formula, case, method, remark, result
"initially bare Si(100), with buckled dimers (p(2×2)), after adding 10.2 Cl per nm²", "one impact of a neutral 15 eV Ar atom, incident along the normal, aimed at a point 0.1 Å from the highest atom, which is Cl, on a line that passes 0.10 Å from Cl 1.0 Å above the top and 1.68 Å from Si at the top, slab at 0 K", RPBE on r2SCAN geometries, "not checked against measurements; one trajectory, not a mean", "energy of the relaxed post-impact slab and all outgoing species at rest, relative to the initial slab plus the isolated projectile 3.84 eV"
Cl-terminated Si0.5Ge0.5(100)-(2×1) (one Cl per dimer atom), "one impact of a neutral 25 eV Ne atom, incident along the normal, aimed at a point 0.1 Å from the highest Si atom, on a line that passes 0.64 Å from Cl 1.9 Å above the top and 0.10 Å from Si at the top, slab at 0 K", RPBE on r2SCAN geometries, "not checked against measurements; one trajectory, not a mean", "energy of the relaxed post-impact slab and all outgoing species at rest, relative to the initial slab plus the isolated projectile 4.00 eV"
"initially bare monoclinic HfO2(-111), after adding 10.7 HCl per nm²", "one impact of a neutral 25 eV Ar atom, incident along the normal, on a line that passes 1.65 Å from Cl 1.4 Å below the top and 0.67 Å from H 4.0 Å below the top, slab at 0 K", r2SCAN, "not checked against measurements; a longer run might end differently; one trajectory, not a mean", "energy of the relaxed post-impact slab and all outgoing species at rest, relative to the initial slab plus the isolated projectile 2.62 eV"
rearranged amorphous Si3N4 with F and NH, "one impact of a neutral 25 eV Cl atom, incident along the normal, on a line that passes 1.77 Å from H 0.7 Å above the top and 1.30 Å from N at the top, slab at 0 K", PBEsol on r2SCAN geometries, "not checked against measurements; a longer run might end differently; one trajectory, not a mean; a learned potential made the glass", "post-impact energy change, relaxed slab holding the Cl plus departed species at rest, referenced to the pristine slab plus free projectile -1.00 eV"
SiO2(101) (α-cristobalite) with a surface F density of 4.9 nm⁻², "one impact of a neutral 25 eV Ar atom, incident along the normal, aimed at a point 0.1 Å from the highest Si atom, on a line that passes 0.72 Å from F 1.3 Å above the top and 0.10 Å from Si 0.1 Å below the top, slab at 0 K", RPBE on r2SCAN geometries, "not checked against measurements; one trajectory, not a mean", "energy of the relaxed post-impact slab and all outgoing species at rest, relative to the initial slab plus the isolated projectile 4.24 eV"